Simulation summary

Formula; Space group; Method; Remark; net magnetic moment μ [μB/atom]
Cs2NiSb2; #63; r²SCAN; -; 0.00
ordered Zr0.5Ti1.5InN; #156; r2SCANh; -; 0.03
TaMoS4; Pm; r2SCAN+D4; -; 0.00
BiSiTe3; #162; r2SCAN+D4; -; 0.00
Y15MnGe16O56; #8; r²SCAN; the magnetic order is undecided; 0.05
brucite-type Mn(OH)2; -; r²SCAN; -; 0.00
ordered Hf0.5Zr0.5RuH3; #225; r²SCAN; -; 0.00
Zr4Ga2S; #12; r²SCAN; -; 0.00
Ni7Ga3; #12; r²SCAN; the magnetic order is undecided; 0.00
Pd2CdAl; P4/mmm; r²SCAN; -; 0.00
TiSe3; #11; r2SCAN+rVV10; -; 0.00
Li11Nb12O36; P1; r²SCAN; the magnetic order is undecided; 0.02